compound; symmetry; system; theory; remark; result
TaNb4C5; R-3m; neutral C vacancy (site 1 of 3), 40-atom cell, from the pure elements; PET-OMAD-S (machine-learned potential); -; E_form -0.08 eV
MnAlSi; P4/nmm, tetragonal; -; r2SCAN; -; "average DOS within approximately ±0.4 eV of the Fermi level 0.317 states/eV per atom; spin polarization near the Fermi level 18.10 %; maximum site-projected spin moment 2.257 μB"
Y3Pd12Ag; P4/mmm; neutral Y vacancy (site 2 of 2), 32-atom cell; MS-B86bl; -; average DOS within approximately ±0.4 eV of the Fermi level 0.815 states/eV per atom
ordered TiGe0.5Si1.5 (110); Pmm2, orthorhombic; thickness t = 6.7 Å; r2SCAN; -; vacuum work function 3.91 eV
MgZrSn; -; slab model of the (001) surface, ~8 Å thick, indexed on the ordered crystal's axes; PBEsol; -; vacuum work function 4.26 eV
ordered PbS0.2Se0.4Te0.4 (001); Immm, orthorhombic; thickness t = 11.0 Å; vdW-DF2; -; conduction band minimum below the vacuum level 4.46 eV
rock-salt ScSe; Fm-3m; Co substituting for Sc, 1 in 16; PBEsol; -; average DOS within approximately ±0.4 eV of the Fermi level 0.529 states/eV per atom
In2AlGaSe6; P1; -; SCAN; doubtful: it includes the strain energy of another functional's geometry; enthalpy of mixing ΔH_mix from the Cc end members InGaSe3 and InAlSe3 0.484 meV per atom
In8N5P3; Pm, monoclinic; H_i^{×}, supercell of 32 atoms; r2SCAN; -; average DOS within approximately ±0.4 eV of the Fermi level 0.077 states/eV per atom
Ti3TaCoAl5; P4mm, tetragonal; -; PBEsol; -; "elastic tensor component C33 204.9 GPa; elastic tensor component C44 123.1 GPa; Poisson's ratio νH in the Hill approximation 0.247; speed of sound (longitudinal, polycrystalline) 6.622 km/s; S-wave velocity of the polycrystalline material 3.838 km/s; θD from elastic constants 514.5 K"
Zr2VC (10-10); P6_3/mmc, hexagonal; thickness t = 11.1 Å; PBEsol; doubtful: the cell, or its vacuum, may be too small for this result; surface formation energy 1.55 J/m²
H3OBr; R3m, rhombohedral; N_O, substitution level 1/9; r2SCAN+D3(BJ)-ATM; doubtful: differences from other cells or methods may come from unequal k-meshes, smearings or other settings; maximum site-projected spin moment 0.284 μB
TaFeCoGa; F-43m, cubic; -; MACE-MPA-0 (machine-learned potential); -; cell volume per atom 13.0 Å³/atom
Cd2GeAs4; Pnma; Ni substituting for Ge, 1 in 4; HSE06; doubtful; calculated highest occupied to lowest unoccupied eigenvalue gap 0.000 eV
Mn2Fe5Co (100); I4mm, tetragonal; thickness t = 9.8 Å; HSE06; -; "average DOS within approximately ±0.2 eV of the Fermi level 0.285 states/eV per atom; spin polarization near the Fermi level -21.92 %; maximum site-projected spin moment 3.888 μB"
Sr5CaO6 (010); C2/m, monoclinic; thickness t = 5.4 Å; HSE12; -; calculated energy band gap 2.39 eV
Ni5Ge3; P6_3/mcm, hexagonal; Al_Ge, substitution level 1/12; r2SCAN; -; average DOS within approximately ±0.4 eV of the Fermi level 0.393 states/eV per atom
In4Ga3Sb7; Cm, monoclinic; V_Ga^{×} (site 1 of 3), supercell of 42 atoms; LDA; -; calculated highest occupied to lowest unoccupied eigenvalue gap 0.000 eV
La5Pd2Al; Fmmm, orthorhombic; -; r2SCAN; -; "lattice parameter a 11.60 Å; cell length b 11.61 Å; c-axis length 13.78 Å"
CaZrIr4Si4; P4/mmm, tetragonal; Bi_Si (site 2 of 2), substitution level 1/16; PET-MAD-S 1.6 (machine-learned potential); -; substitution energy 2.89 eV
Ca2LaBiO6 (11-20); R-3, rhombohedral; thickness t = 9.0 Å; r2SCAN+D3(BJ)-ATM; -; ionization potential 5.68 eV
Ni4Au2Sn7; -; slab model of the (001) surface, about 8 Å thick, orientation given in the ordered crystal's axes, with lead in place of the outermost tin; HSEsol; -; calculated energy band gap 0.00 eV
RbHg2InTe4; I222, orthorhombic; In_i^{×}, 32-atom simulation cell, with respect to the elemental phases; HSE06; doubtful: it includes the strain energy of another functional's geometry; E_form 0.88 eV
HfTi4NbN6; P3m1; -; r2SCAN; -; average DOS within approximately ±0.4 eV of the Fermi level 0.408 states/eV per atom
MoIrAl; -; (001) film, about 11 Å thick ({10-10} on the underlying hexagonal axes), with Ge for the outermost Al; HSE06; -; calculated energy band gap 0.00 eV
NaLiBeGeSe4; I-4, tetragonal; -; HSE03; -; directionally averaged hole effective mass (harmonic mean) 0.624 mₑ
L12 PdCu3; Pm-3m; Lu substituting for Pd, 1 in 8; optB88-vdW; doubtful: it includes the strain energy of another functional's geometry; substitution energy 0.05 eV
Sc3Pt2Ga3; P-62m, hexagonal; -; MACE-MPA-0 (machine-learned potential); -; "shear modulus (VRH average) 37.58 GPa; Hill-averaged Young's modulus 98.62 GPa; elastic tensor component C11 145.2 GPa; elastic tensor component C12 82.93 GPa; elastic tensor component C13 68.34 GPa; elastic tensor component C33 91.38 GPa"
Nb8Rh (110); I4/mmm, tetragonal; thickness t = 6.8 Å; r2SCAN; -; surface formation energy 2.60 J/m²
Ge11Si; R3, rhombohedral; Si_i^{×}, Si-rich case, periodic cell with 48 atoms; HSE06; doubtful: it includes the strain energy of another functional's geometry; E_form 4.26 eV
Ba6IrPt2; R-3, rhombohedral; Ca_Ba, substitution level 1/24; HSE06; -; average DOS within approximately ±0.4 eV of the Fermi level 0.541 states/eV per atom
Ti4Mo (100); I4/m, tetragonal; thickness t = 10.7 Å; HSEsol; -; vacuum work function 3.80 eV